First-principles data

Crystal  Symmetry  Case  Method  Remark  Result
Zr3NiCu2Al3  P-62m  -  MACE-MPA-0 (machine-learned potential)  -  energy of formation -0.5 eV/atom
TiSi2-type RuAl2  -  -  HSE06  without LO-TO splitting  top optical phonon 479 cm-1
LaY3Ag2  P4/mmm  -  PBEsol  -  volume 26 Å³/atom
Na4Ag2BrCl5  Cmmm  -  PBEsol  -  bulk modulus 34 GPa
PbNb2O6  C2/m  (001) plane strained biaxially by +1.5%  ωB97X  -  calculated band gap 8.7 eV
LuSc2AlN4  R3m  -  PET-OMAD-S (machine-learned potential)  -  shear modulus (Hill average) 140.2 GPa; Young's modulus (Hill average) 338.4 GPa; elastic constant C11 403.1 GPa; elastic constant C12 105.3 GPa; elastic constant C13 78.98 GPa; elastic constant C33 402.3 GPa
K3AgBr2  I4/mmm  -  MACE-MPA-0 (machine-learned potential)  -  energy of formation -1.2 eV/atom
Cd2HgZn2S5  R3m  -  r²SCAN  doubtful  lattice thermal conductivity across the c axis at 300 K 2.853 W/(m K); lattice thermal conductivity along the c axis at 300 K 0.873 W/(m K); mean lattice thermal conductivity at 300 K with a single isotope of each element 2.241 W/(m K)